In-Ga-Zn oxide (amorphous, 2:3:1 metal atomic ratio), 102 O atoms, quenched structure 5, no defects | HSE06 on r2SCAN geometries (remark: such values missed their lab check; a learned potential made the glass) | mean size of the quadrupole coupling C_Q of ¹⁷O (over all) 4.11 MHz | mean size of the quadrupole coupling C_Q of ¹⁷O (over the 59 bonded to 3 metals) 5.08 MHz | mean size of the quadrupole coupling C_Q of ¹⁷O (over the 41 bonded to 4 metals) 2.66 MHz